Calculated properties

* Sr4Ru2CoNiSi4 (I-42m): HSE12s near-Fermi-level density of states (DOS, window half-width ≈ 0.4 eV) 0.445 states/eV per atom, Sr2RuCoSi2–Sr2RuNiSi2 mixing energy (P-4m2 endmembers as reference) -0.298 meV/atom